Simulation summary

DFT-r2SCAN run on Si3N4 in P63/m, β-Si3N4-type structure, in compression along [2-1-10], other stresses relaxed (remark: the structure may change to another form before the highest stress) finished: smallest silicon–nitrogen separation at maximum stress between atoms that were neighbours at zero strain = 1.7 Å, maximum Si–N bond length at peak stress (bonds as defined in the unstrained crystal) = 1.79 Å